Simulation summary

Calculations on the (010) facet of YZr$_2$Sn (space group Cmcm) with DFT-r2SCAN yield a CH$_4$ adsorption energy ΔE$_{ads}$ in the molecular state from r2SCAN of -0.21 eV.
Calculations on BaDy$_2$NiO$_5$ (space group Immm) (element: O, face: (0 1 0)) with r2SCAN+U yield an E$_f$(V_O) at the surface of 5.41 eV.
Calculations on Pd2Se3 (space group Cmcm) with r2SCAN+rVV10 yield an enthalpy of formation of -0.32 eV atom⁻¹.
Calculations on lacunar spinel AlMo$_4$S$_8$ (space group F$\bar{4}$3m) with DFT-r2SCAN (remark: the magnetic order is undecided) yield a largest local moment of 0.18 Bohr magnetons, a μ_0M_s of 0.05 T and an energy of the lowest non-ferromagnetic order relative to the ferromagnetic state of 1 meV per magnetic atom.
Calculations on interstitial F in Mg2ZnO3 (space group P-3m1) with the study of a defect (r2SCAN, against HSE06's band edges) yield a formation energy of the defect with the Fermi level at mid-gap, under growth conditions that favour it of 4.32 eV and an interstitial formation energy at mid-gap (elemental reference) of 0.99 eV.
With PBEsol against the same mixture relaxed again, we obtain for LiSr$_2$Zn (space group Amm2) (compare: mixture) an E(compound) − E(competing-phase mixture) in PBEsol of 41 meV atom⁻¹.
With the study of doping limits (r2SCAN+rVV10, against HSE06's band edges), we obtain for Cd$_4$BeTe$_5$ (space group I$\bar{4}$) an n-type doping limit below the conduction band minimum of 0.20 eV, an E$_F$ − E$_V$ at the p-type doping limit of -0.37 eV and a min(n-type doping limit below CBM, p-type doping limit above VBM) of -0.37 eV.
With DFT-r2SCAN, we obtain for Y$_4$CS$_3$ (space group I4/mmm) a bulk modulus B of 101 GPa.
Calculations on the (001) facet of TiW$_3$ (space group Immm) with DFT-r2SCAN (remark: on the TiW side of (001), next to Ti and W) yield a DFT-r2SCAN energy of side-by-side H$_2$O dissociation products of -3.42 eV.
With r2SCAN+U, we obtain for ZnFeRhO$_4$ (space group Imma) a bulk modulus B of 193 GPa.
Calculations on the (001) facet of HfTiCu (space group P4/nmm) with DFT-r2SCAN yield a H$_2$O adsorption energy ΔE$_{ads}$ in the molecular state from r2SCAN of -0.78 eV.
With DFT-HSE06, we obtain for AgTaWO6 (space group R3) a computed energy band gap of 3.17 eV.
With r2SCAN+rVV10, we obtain for Hg$_2$CdSeS$_2$ (space group I$\bar{4}$m2) a bulk modulus B of 58 GPa.
Calculations on an interstitial chlorine atom in ordered Hf$_{0.5}$Ti$_{0.5}$Pd$_3$ (space group P6$_3$/mmc) with DFT-r2SCAN yield an E$_b$ of one added Cl atom of -3.08 eV, a ΔV on adding one Cl atom of 25.3 Å^3 and a M$_{tot}$(host cell + one Cl atom) − M$_{tot}$(host cell) of 0.00 Bohr magnetons.
With r2SCAN+rVV10, we obtain for Hg$_7$Cd$_{16}$IrSe$_{16}$S$_8$ (space group P1) a bulk modulus B of 57 GPa.
Calculations on Sr2TaVO6 (space group I4/m) with DFT-r2SCAN yield a density ρ of 6.73 g/cm3, an energy relative to the most stable decomposition products of -31 meV atom⁻¹ and a cohesion energy of 6.54 eV atom⁻¹.
Calculations on the (103) surface of stannite Cu2HgSiTe4 (space group I-42m) with r2SCAN+rVV10 yield a surface energy per unit area of 0.53 J m-2.
With a search for hops corrected in HSE06 (with a learned potential, which alone relaxed some or all structures), we obtain for Mg$_3$MnO$_4$ (space group I4/mmm) (ion: Li, by: interstitial, directions: 1) a HSE06 diffusion barrier for interstitial lithium along the most favourable path of 1.174 eV.
Calculations on CaNiAl$_4$ (space group Pmma) with DFT-r2SCAN yield a volume of 17.4 Å3/atom.
With DFT-PBEsol, we obtain for HfMn$_3$ (space group P3m1) a volume of 12.9 Å3/atom.
Calculations on HoOs2 (space group P63/mmc) with DFT-r2SCAN yield a shear modulus of elasticity of 49 GPa and a Young modulus of 138 GPa.
Calculations on chalcopyrite copper gallium ditelluride with DFT-HSE06 yield a computed smallest direct band-gap energy E$_g$,dir of 1.33 eV, a density ρ of 5.83 g/cm3 and an energy relative to the most stable decomposition products of -73 meV atom⁻¹. In experiments on it, the band gap is 1.24 eV (300 K, p-type) and the density is 5.99 g/cm³ (chalcopyrite).
With DFT-r2SCAN, we obtain for the (010) facet of Hf$_2$Cu$_2$Ga$_3$ (space group Cmmm) (remark: on (010), next to Hf) a DFT-r2SCAN energy of side-by-side NH$_3$ dissociation products of -1.57 eV.
With DFT-r2SCAN, we obtain for Ag$_{26}$ZnF$_{27}$ (space group Fm$\bar{3}$m) an enthalpy of formation of -1.20 eV atom⁻¹.
Calculations on Sc$_6$WO$_{12}$ (space group R$\bar{3}$) with G0W0 from r2SCAN, before the exciton yield a one-shot GW bandgap before subtracting the exciton binding energy of 5.16 eV.
Calculations on (NH$_4$)$_8$Ti(TeBr$_6$)$_3$Br$_6$ (space group Pm$\bar{3}$m) with HSE06+D3 yield a magnetic moment per atom of 0.00 μ_B/atom.
With DFT-r2SCAN, we obtain for TaFeSi (space group Pnma) a shear modulus of elasticity of 114 GPa and a Young modulus of 286 GPa.
Calculations on Cs$_2$Ag$_2$ZrTe$_4$ (space group C222) with G0W0 from r2SCAN yield a computed E$_g$^G₀W₀ of 2.41 eV.
Calculations on ErNbN$_2$ (space group P6$_3$/mmc) with DFT-r2SCAN yield an enthalpy of formation of -1.75 eV atom⁻¹.
With DFT-r2SCAN, we obtain for LaPd$_5$P$_2$ (space group Immm) an enthalpy of formation of -0.83 eV atom⁻¹.
With r2SCAN+rVV10, we obtain for the (211) surface of La2ScSi2 (space group P4/mbm) an E$_{vac}$ − E$_F$ of 3.17 eV.
Calculations on the (100) facet of In$_2$TeSe$_4$ (space group I4/m) with the study of adsorption in HSE06 (starting from r2SCAN+rVV10's structures) yield a CO adsorption energy (HSE06) of -0.08 eV.